First-principles data

Compound & Symmetry & Case & observed & Theory & Remark & Electron affinity [eV] \\
\hline
PtZrSe$_2$Te$_2$ & - & 2D form & - & DFT (LDA) & doubtful & 4.78 \\
m-HfO$_2$ & - & (001)-oriented surface, film thickness 5.2 Å & HfO2 (phase not stated): electron affinity = 2.7 eV & DFT-PBE & - & 2.93 \\
ordered Hg$_{0.25}$Cd$_{0.5}$Zn$_{0.25}$O & P3m1 & (11-20)-oriented surface, film thickness 3.5 Å & - & DFT-PBEsol & - & 4.18 \\
InTe & P-6m2 & 2D form, 3 layers thick & - & PBE+D3(BJ) & - & 4.12 \\
RhK$_2$F$_6$ & - & film with its surfaces parallel to the (10-10) planes, thickness ≈ 10 Å, Rb substituted for the outermost K & - & DFT-r2SCAN & - & 4.91 \\
Ga3As2Sb & I-4m2 & (100) surface, 4.1 Å film & - & DFT-PBEsol & - & 3.93 \\
ordered Mo$_{0.75}$W$_{0.25}$S$_2$ & - & 2D form & - & DFT-PBE & - & 4.11 \\
ordered InTe$_{0.5}$S$_{0.5}$ & - & 2D form & - & DFT-PBEsol & doubtful & 4.04 \\